When a Ni-for-Fe substitution (NiFe) in full-Heusler FeCo2Ge (25% Ni) is calculated with rMS-RPBEl, the density of states within about 0.4 eV of the Fermi level is 0.543 states/eV per atom, the spin polarisation near the Fermi level is -37.10 %, the net spin moment of the cell is 20.55 μB and the largest spin moment on one atom is 2.968 μB.
When CaRh4P3 in P4/mmm, #123 is calculated with optB88-vdW, the density of states within about 0.4 eV of the Fermi level is 0.370 states/eV per atom.